DFT results

formula; space group; case; method; remark; E_surf [J m-2]
BiMgO5P; P21/c; (111)-oriented surface; r2SCAN; -; 0.78
Sc2CsSbTe2; P-3m1; (0001)-oriented surface; r2SCAN; -; 0.37
Co2UB2; I4/mmm; (112)-oriented surface; r2SCAN; -; 2.34
TiCoRh2; P4/mmm; (110) surface; r2SCAN; -; 2.52
AlScGe3O9; P-1; (-122)-oriented surface; r2SCAN; -; 1.38
Al5La3SiO14; P3; (02-21)-oriented surface; r2SCAN; -; 1.28
CuTi3C2; P63/mmc; (0001)-oriented surface; r2SCAN; -; 1.40
CsOH; Cmc21; (111)-oriented surface; r2SCAN; -; 0.21
Y8In7SbO24; P-1; (1-10) surface; r2SCAN; -; 1.06
PbBAsO5; P31; (11-21)-oriented surface; r2SCAN; -; 0.57
AlPtTa; F-43m; (331)-oriented surface; r2SCAN; may be polar; 2.50
SnIr2TaZrSb; P-4m2; (101)-oriented surface; r2SCAN; may be polar; 1.88